Simulation summary

DFT (r2SCAN) run on Ta3TiC4 (Cmmm, #65), neutral titanium vacancy, 32-atom host supercell finished: mean outward displacement of first-shell atoms from the defect site = 0.066 Å, maximum host-atom displacement = 0.130 Å
DFT (PBE) run on Ga2AlAs2Sb (P3m1), neutral Al-on-As antisite (next to 4 Ga), 24-atom cell finished: mean outward displacement of first-shell atoms from the defect site = 0.001 Å, maximum host-atom displacement = 0.055 Å
DFT (PBEsol) run on Sn4GeSeTe4 (Cm, #8), neutral antisite selenium on the tin sublattice (site 3 of 4), 30-atom host supercell finished: mean outward displacement of first-shell atoms from the defect site = 0.010 Å, maximum host-atom displacement = 0.148 Å
DFT (PBEsol) run on YGaO3 (R32, #155), neutral oxygen vacancy (next to 2 Ga and 2 Y), 40-atom host supercell finished: mean outward displacement of first-shell atoms from the defect site = -0.100 Å, maximum host-atom displacement = 0.662 Å
DFT (PBEsol) run on Mg5ZnO6 (Cmmm, #65), neutral oxygen vacancy (site 3 of 4), 24-atom host supercell finished: mean outward displacement of first-shell atoms from the defect site = -0.033 Å, maximum host-atom displacement = 0.262 Å
DFT (PBEsol) run on Ga2Al2N3As (Pm, #6), neutral aluminum vacancy (3-fold site), 32-atom host supercell (remark: doubtful: the result may have an error that comes from the set-up or the analysis) finished: mean outward displacement of first-shell atoms from the defect site = 0.371 Å
DFT (PBEsol) run on Ge3SSeTe (Cm, #8), neutral antisite sulfur on the selenium sublattice, 24-atom host supercell finished: mean outward displacement of first-shell atoms from the defect site = -0.045 Å, maximum host-atom displacement = 0.089 Å
DFT (PBE) run on NbN (Amm2, #38), neutral nitrogen vacancy, (11-20)-oriented, in-plane biaxial strain of -0.75%, supercell size 32 atoms finished: mean outward displacement of first-shell atoms from the defect site = 0.010 Å, maximum host-atom displacement = 0.016 Å
PBE+D3(BJ) run on W4S5Se3 (P1), neutral S-on-Se antisite (site 3 of 3), 24-atom cell finished: mean outward displacement of first-shell atoms from the defect site = -0.024 Å, maximum host-atom displacement = 0.025 Å
DFT (PBEsol) run on Ni2CuAl3 (Cmmm, #65), neutral antisite copper on the nickel sublattice, 24-atom host supercell finished: mean outward displacement of first-shell atoms from the defect site = 0.035 Å, maximum host-atom displacement = 0.038 Å
DFT (PBEsol) run on Ba2HfZrO6 (P4/mmm, #123), neutral zirconium vacancy, 40-atom host supercell finished: mean outward displacement of first-shell atoms from the defect site = 0.104 Å, maximum host-atom displacement = 0.184 Å
DFT (PBEsol) run on Cd2SeTe (P1), neutral Se-on-Te antisite (site 1 of 3), 24-atom cell finished: mean outward displacement of first-shell atoms from the defect site = -0.124 Å, maximum host-atom displacement = 0.151 Å
DFT (PBEsol) run on Sn4Ge3Si5 (Cm, #8), neutral silicon vacancy (site 1 of 5), 36-atom host supercell finished: mean outward displacement of first-shell atoms from the defect site = -0.420 Å, maximum host-atom displacement = 0.577 Å
DFT (PBE) run on Ga2SbAs (Pmm2), neutral Ga vacancy (next to 1 As and 3 Sb), 24-atom cell finished: mean outward displacement of first-shell atoms from the defect site = -0.317 Å, maximum host-atom displacement = 0.365 Å
DFT (PBE) run on Re2MoO9 (Cmmm, #65), neutral rhenium vacancy, 24-atom host supercell finished: mean outward displacement of first-shell atoms from the defect site = -0.142 Å, maximum host-atom displacement = 0.690 Å
PBE+D3(BJ) run on AlBN2 (Cm, #8), neutral boron vacancy (site 2 of 3), 36-atom host supercell finished: mean outward displacement of first-shell atoms from the defect site = 0.231 Å, maximum host-atom displacement = 0.318 Å